Simulation summary

## amorphous In-Zn oxide (In:Zn = 1:3), Zn atom (bonded to 4 O at 1.89 to 2.04 Å), defect-free, quenched sample 2
HSE06 on r²SCAN geometries results
remark: such values missed their lab check; a learned potential made the glass
⁶⁷Zn NMR quadrupolar coupling parameter C_Q: -23.6 MHz

## a-In–Ga–Zn–O with cation ratio In:Ga:Zn = 1:3:6, Zn atom (bonded to 4 O at 1.87 to 2.02 Å), quenched sample no. 4, free of defects
r²SCAN with semicore states results
remark: such values missed their lab check; a learned potential made the glass; the sign means little, as η is near 1
⁶⁷Zn NMR quadrupolar coupling parameter C_Q: 15.7 MHz